First-principles data

2H-WS2 (space group P63/mmc), C on S's site next to a vacancy of S, 2H polytype, at the measured lattice, charge -1, Cs but nearly C3v symmetry by PBEsol -> mean separation of the defect's carbon atom from 3 neighbouring tungsten atoms 1.974 Å